DFT results

- Pt in Fm-3m, Fe on Pt's site at the coherent twin boundary on (111): r2SCAN (remark: this method missed its lab check) change in fault energy per 1% of sites, estimated for a dilute random solid solution -1.3 mJ/m²